Simulation summary

amorphous In-Zn-O with In:Zn = 1:2, O atom (bonded to 2 In and 2 Zn at 2.02 to 2.19 Å), defect-free, quenched sample 1; r2SCAN meta-GGA (remark: such values missed their lab check; a learned potential made the glass); nuclear quadrupole coupling constant C_Q of ¹⁷O: 1.95 MHz; η_Q: 0.60
Cu₂O(100) with 5.6 bridging OH per 100 Å² (model for the native oxide on copper), reaction O-H* + Hf(NMe2)4 → O-Hf(NMe2)3* + HNMe2 (Hf(NMe2)4 = tetrakis(dimethylamido)hafnium) at a full inhibitor layer of bis(dimethylamino)dimethylsilane (bound by SiMe2(NMe2)2 + H* → SiC4H12N* + C2H7N; 1.4 per nm²), 1.43 nm² cell, gas at 10 Pa; transition-state theory on HSE06-D3(BJ)//r2SCAN+rVV10 (remark: not checked against measurements; an unconfirmed saddle; with estimated vibrations); log10 of the site-normalised net rate (s⁻¹) at 150 °C, parallel reactions not considered: -1.2; log10 of the site-normalised net rate (s⁻¹) at 250 °C, parallel reactions not considered: -2.0; log10 of the site-normalised net rate (s⁻¹) at 350 °C, parallel reactions not considered: -2.5
gas-phase dissociation ZnEt(NiPr2)⁻ → Zn(NiPr2)⁻ + C2H5; ωB97M-V//ωB97X-D3(BJ) (remark: not checked against measurements; the ion is at best metastable); D(0 K): 1.28 eV
Ge:As (Fd-3m, 3.12 at.% substitutional, N_As = 1.4×10²¹ cm⁻³), periodic array of neutral dopants, at the undoped r2SCAN lattice, no spin-orbit coupling, conduction band edge taken at L; r2SCAN meta-GGA (remark: the same calculation in HSE06 missed its lab check; the band edge that is followed isn't the host's outermost in this method); calculated ΔE_g (undoped host, same electron density, jellium background): -0.012 eV
amorphous 3:1:1 indium-gallium-zinc oxide, O atom (neighbours In at 2.02 Å (which has 5 O), In at 2.06 Å (6 O), In at 2.09 Å (6 O)), defect-free, quenched sample 4, 1 eV broadening, energy scale calibrated to ZnO's measured peak; LAK with a full core hole on r2SCAN geometries (remark: such values missed their lab check; a learned potential made the glass); O K-edge absorption threshold (taken at a cross-section of 0.25 Mb): 531.19 eV; E_centroid (O K-edge XAS, 528–548 eV): 538.85 eV; oxygen K-edge absorption peak energy (1st of 4 peaks): 532.8 eV; position of the 2nd of 4 oxygen K-edge absorption peaks: 537.2 eV; oxygen K-edge NEXAFS peak position (3rd peak out of 4): 543.1 eV; oxygen K-edge absorption peak energy (4th of 4 peaks): 547.2 eV
Y₂MgCu₂ [No. 127], r2SCAN structure; DFT (PBEsol); average Fermi velocity: 3.55 ×10⁵ m/s
CuAu-ordered GaAlAs₂ [No. 115], substitutional phosphorus impurity at the gallium site (P_Ga), an ordered alloy; HSE06 hybrid DFT; highest stable defect charge state: 2 e; lower end of the stable charge-state range: -1 e
gaseous LaF2, name: lanthanum difluoride; binary-encounter-Bethe (BEB) theory on Hartree-Fock orbitals with an ωB97M-V threshold (remark: not checked against measurements; Hartree-Fock's electronic state may differ from DFT's); 8 eV total electron ionisation (EI) cross-section: 1.22 Å²; 10 eV total electron ionisation (EI) cross-section: 2.02 Å²; 12 eV total electron ionisation (EI) cross-section: 2.58 Å²; 15 eV total electron ionisation (EI) cross-section: 3.08 Å²; 20 eV total electron ionisation (EI) cross-section: 4.10 Å²; 30 eV total electron ionisation (EI) cross-section: 5.47 Å²
an extra Sc atom in amorphous Si3N4, mean over cells' lowest sites; HSE06 on r2SCAN geometries (remark: not checked against measurements; a learned potential made the glass; the guest binds to a flaw of the glass in some cells); charge-state transition level (+1/+3) referenced to the VBM: 1.56 eV
an antiparallel bilayer of HfS2 in AbC AcB stacking, sites lettered from the bottom, anions in capitals; r2SCAN+rVV10 (remark: not checked against measurements); electrostatic potential difference (vacuum above minus vacuum below): 33.0 mV; difference in mean electrostatic potential at the atomic sites (upper layer minus lower): 25.8 mV; areal density of electrons transferred from the bottom to the top layer: -0.79 ×10¹² cm⁻²
TiAlN₂ [No. 141], V_Ti–H complex, H next to 1 N, one Al atom moved from its own site to a site of Ti, including the vacancy's formation, H taken from H2 gas, removed Ti referred to the pure element; r2SCAN meta-GGA (remark: not checked against measurements); solution energy without ZPE correction: 2.65 eV; E_sol (with ZPE): 2.81 eV
amorphous 1:3:2 indium-gallium-zinc oxide, Ga atom (bonded to 4 O at 1.80 to 1.88 Å), defect-free, quenched sample 1; r2SCAN meta-GGA (remark: such values missed their lab check; a learned potential made the glass); ⁷¹Ga quadrupolar coupling constant C_Q: 23.0 MHz; η_Q: 0.72
the reaction O2* → 2 O* on Ru(0001) precovered with 11.8 O per nm², 1.02 nm² cell; optB88-vdW//rev-vdW-DF2 (remark: the same calculation in rev-vdW-DF2 missed its lab check on clean surfaces' barriers); forward barrier E_a,fwd, referenced to the adsorbed reactant: 0.14 eV; activation barrier for the back reaction starting from separately adsorbed products: 2.76 eV
a rearranged form of bare β-Ga2O3(010), after adsorbing 7.3 HCl per nm², 1.37 nm² cell; r2SCAN+rVV10 (remark: a rebuilt layer, which a real surface needn't reach); mean net atomic charge (Bader) before modification, surface Ga that gains 1 added Cl neighbours: 1.93 e; avg. Bader partial charge, surface Ga carrying 1 added Cl, after modification: 1.91 e; initial mean bond distance to back-bonded O neighbors, intact bonds, for surface Ga that takes up 1 added Cl: 1.961 Å; mean bond distance from surface Ga carrying 1 added Cl to its back-bonded O neighbours, intact bonds, after modification: 1.903 Å
bare W(110), reaction Zr(NMe2)4 → Zr(NMe2)3* + NMe2* (Zr(NMe2)4 = tetrakis(dimethylamido)zirconium), 1.13 nm² cell, gas at 10 Pa; transition-state theory on optB88-vdW//r2SCAN+rVV10 (remark: r2SCAN+rVV10 missed its lab check on sticking probabilities; a higher saddle may lie on the way; crowded by its periodic images; with estimated vibrations); log10 of the forward rate constant from the adsorbed state (s⁻¹) at 250 °C: 9.7
aqueous species CdCl₃(H₂O)₃⁻, distorted octahedral, singlet; B3LYP-D4/C-PCM with no outer waters; max. harmonic vib. freq.: 3823 cm⁻¹
gas-phase dissociative ionization e⁻ + Hdmap → dmap⁺ (rearranged) + H + 2 e⁻, parent molecule: 1-dimethylamino-2-propanol, dmap: 1-dimethylamino-2-propoxyl radical; ωB97M-V//ωB97X-D3(BJ); 0 K thermochemical limit for the reaction: 9.20 eV
clean (001) surface of silicon with 2×1 periodicity, reaction SiH4(g) → SiH3* + H* (dissociative adsorption) at facing atoms of two dimer rows (bare Si and bare Si), 2.36 nm² cell; rev-vdW-DF2//r2SCAN+rVV10 (remark: not checked against measurements); binding energy before reaction (negative if bound): -0.39 eV
amorphous 2:1:1 indium-gallium-zinc oxide, O atom (neighbours Ga at 1.86 Å (which has 4 O), Ga at 1.94 Å (5 O), Ga at 2.13 Å (5 O), Zn at 2.17 Å (5 O); 3.79 Å from the defect) at an O vacancy holding one H (charge +1; as H on metal; the missing O was bonded to 1 In, 1 Ga and 2 Zn; nearest metals In at 1.9 Å, Zn at 2.0 Å, Zn at 2.1 Å, Ga at 2.2 Å and Ga at 3.6 Å); LAK ΔSCF on r2SCAN geometries (remark: not checked against measurements; a learned potential made the glass; without the cell's charged background, about 0.2 eV higher per unit of positive charge); O 1s core-level shift (CLS) from the mean O binding energy in the pristine film: 0.32 eV
cyclo[CH(SiCl)CHCHCHCH] adsorbed on Mo/Si-terminated tetragonal MoSi2(110); rev-vdW-DF2 (remark: this method missed its lab check); E_form using HCl, SiH₄, CH₄ and H₂ gases as references: 2.99 eV
Zr3NiO [Cmcm], r2SCAN structure, axes a < c < b; r2SCAN meta-GGA; ballistic-limit conductance per cross-sectional area, current crossing the (111) plane: 0.540 ×10¹⁵ S/m²
baddeleyite (zirconium oxide), carbon–carbon defect pair (C_O–C_O), charge +4, at a 3-fold site of O, C1 symmetry, local vibrational mode: the highest of 3, shared by the defect's C and C; r2SCAN meta-GGA (remark: its lab check passed, but had no case like this); Δω_harm (¹²C→¹³C at both defect C atoms): -60.4 cm⁻¹
wurtzite beryllia, vacancy–hydrogen defect pair (V_Be–Hᵢ), in its lowest form at each charge; HSE06 hybrid DFT (remark: not checked against measurements); relaxation volume ΔV_rel of the 0 charge state: 2.6 Å^3; formation energy sensitivity to equibiaxial tensile strain in the (001) plane for the defect with charge 0, ∂E_form/∂ε: -77 meV/%; strain derivative of the defect formation energy for uniaxial stress along [100] (tensile strain positive), charge state 0, minimum over defect orientations: -45 meV/%; strain sensitivity of the defect formation energy under [100] uniaxial tensile stress, signed maximum over orientations (q = 0): -21 meV/%
a-InGaZnO₄ obtained at a quenching rate of 3 K ps⁻¹, O atom (bonded to 1 Ga and 3 Zn; 3.79 Å from the defect) at an O vacancy holding one H (charge -1; as H on metal; the missing O was bonded to 2 In and 1 Zn; nearest metals In at 1.8 Å, In at 1.8 Å, Zn at 2.0 Å, Ga at 3.0 Å and Ga at 3.4 Å); HSE06 on r2SCAN geometries (remark: such values missed their lab check; a learned potential made the glass; metals trap two of the electrons, and in HSE06 such forms are almost never as stable as charge +1); nuclear quadrupole coupling constant C_Q of ¹⁷O: -4.06 MHz